Computed values

Crystal & Case & Method & Remark & ΔE_rxn for the ligand-uptake step [eV] \\
\hline
fluorinated m-HfO2(-111) with 18.3 F/nm² & reaction Hf* + F* + Hdmae(g) → Hf(dmae)* + HF(g) (dmae = 2-dimethylaminoethoxide) at a top Hf atom (originally bonded to already come out onto the surface, 6.3 Å from its site, and has 6 F), reconstructed surface, 1.31 nm² cell & RPBE//r2SCAN+rVV10 & not checked against measurements; the surface has many rebuilt forms, and lower ones may exist; the surface is metastable, as it has a lower form & 1.34 \\
amorphous AlF3 model & reaction Al* + F* + Zn(C2H5)2(g) → Al(C2H5)* + ZnF(C2H5)(g) at a top Al atom (originally bonded to 5 F), 1.39 nm² slab cell & RPBE//r2SCAN+rVV10 & not checked against measurements; one site of one small amorphous model & 0.67 \\